Simulation summary

Q: What does r2SCAN on r2SCAN+rVV10 geometries give for a t-HfO2 (101) slab in vacuum (P42/nmc, 6 cation layers) (planes indexed in a 3.6 Å × 3.6 Å × 5.2 Å cell, no surface passivation, 2 substitutional Nd (Hf site, 2nd cation layer) and 1 vacant O site per 45 Å² cell) (remark: the same calculation in r2SCAN+rVV10 missed its lab check; the doped film is only metastable; includes the doped film's leaving its phase with the dopants in the middle)?
A: The segregation energy from the film's middle (negative if favorable) is 0.143 eV per Nd.